Computed values

| formula | symmetry | functional | remark | magnetization M [μ_B/atom] | experimental value |
|---|---|---|---|---|---|
| Sr2Ca2P2O | I4/mmm | r2SCAN+rVV10 | - | 0.00 | - |
| hP12-tungsten diboride | P6_3/mmc | r2SCAN | - | 0.00 | - |
| Cs2VF5 | Pnma | r2SCANh | - | 0.00 | - |
| ZrRuZn4 | Cmcm | r2SCAN | - | 0.00 | - |
| Sc3AlC2 | P6_3/mmc | r2SCAN | the magnetic order is undecided | 0.17 | - |
| SrReO4 | Pbcn | r2SCAN | the magnetic order is undecided | 0.17 | - |
| LiPtZn3 | P2_13 | r2SCAN | - | 0.00 | - |
| Zn2SnS4 | I-42m | r2SCAN | - | 0.00 | - |
| YInS3 | Pnma | r2SCANh | - | 0.00 | - |
| magnesium selenite | Pnma | r2SCAN | - | 0.00 | - |
| Au6Ga5 | Cm | r2SCAN | - | 0.00 | - |
| Pr5Ru2O12 | C2/m | r2SCAN+rVV10 | 4f moments left out | 0.00 | - |
| Sm3Co2Ge3 | Cmcm | PBEsol | 4f moments left out | 0.00 | - |
| aluminium arsenide | - | HSE06 | - | 0.00 | - |
| PtAgBi2 | P-3m1 | r2SCAN+rVV10 | - | 0.00 | - |
| CsCeMnO3 | Cmcm | r2SCAN+U | - | 0.00 | - |
| Ge2VO6 | C2/c | r2SCAN+U | - | 0.11 | - |
| RhSi | Pnma | r2SCAN+rVV10 | - | 0.00 | - |
| CaNi3Zn2 | P6/mmm | r2SCAN | - | 0.00 | - |
| TiPdAu2 | Pmmn | r2SCAN | - | 0.00 | - |
| La3Ga5TaO14 | P321 | r2SCAN | - | 0.00 | - |
| Fe3Ge2 | R-3m | r2SCAN | - | 0.00 | Fe1.5Ge (alloy, Ni2In type, P63/mmc): saturation moment per atom 0.84 μB |
| La3CoSi2 | Pnma | r2SCAN | the magnetic order is undecided | 0.00 | - |
| Mg2TeO5 | Cmcm | r2SCAN | - | 0.00 | - |